At the AM05 level, MoCs₂OBr₅ (I4mm) (under biaxial strain of -1.5% in the (001) plane) shows a magnetic moment of 0.11 Bohr magnetons per atom.
According to GGA-PBEsol, iron niobium fluoride (FeNbF₆) (Fm3̄m) (under biaxial strain of +0.5% in the (001) plane) has a near-Fermi-level density of states (DOS, window half-width ≈ 0.2 eV) of 0.611 states/eV per atom, a spin polarisation near the Fermi level of -100 %, a maximum local spin moment of 3.448 Bohr magnetons, an E_strained − E_unstrained of 0.536 meV/atom and an average in-plane stress (tensile positive) of 0.972 GPa.